Compound, Space group, Case, Theory, Percentage of ballistic conductance due to states more than 75% localized within 5 Å of the surface [%]
cubic OsSi (osmium silicide), "Pm-3m, no. 221", "freestanding (111) thin film (t = 2.97 nm), conduction along [10-1] at 300 K, decomposed by atomic-sphere projection, 35 layers of atoms, each face ending in silicon", r²SCAN, 2
tetragonal WSi2 (tungsten silicide), "I4/mmm, no. 139", "freestanding (001) thin film (t = 3.12 nm), 24-atomic-layer slab, Si-terminated on both sides, unrelaxed spacing of 1.29 Å to the subsurface W layer, T = 300 K, transport along [010], projected onto atomic spheres", r²SCAN, 35